Simulation summary

crystal	space group	case	theory	result
AuCuAl	P3m1, trigonal	on the lattice of AuCuZn	DFT (PBEsol)	density of states within about 0.2 eV of the Fermi energy 0.226 states/eV per atom; avg. Fermi velocity vF 10.54 10⁵ m/s; direction-averaged Drude plasma frequency 7.337 eV; intraband plasma frequency ωp (E ∥ ab) 7.805 eV; Drude plasma frequency for light polarized along c 6.297 eV; direction-averaged ρλ 11.15 10⁻¹⁶ Ω m²
IrAg₂CuAl₄	P3m1, trigonal	+0.8% uniaxial strain along [11-20]	OFR2	density of states within about 0.2 eV of the Fermi energy 0.236 states/eV per atom